With DFT-r2SCAN, we obtain for ZnPb3Te4 in P-43m (remark: doubtful: the cell and its end members may not have kept one structure) an energy of mixing ΔE_mix (reference states: ZnTe and PbTe, both in space group F-43m) of 49.13 meV atom⁻¹. Calculations on ZnPbTe2 in P-4m2 with TM (remark: doubtful: the cell and its end members may not have kept one structure) yield an energy of mixing ΔE_mix (reference states: ZnTe and PbTe, both in space group F-43m) of 60.43 meV atom⁻¹.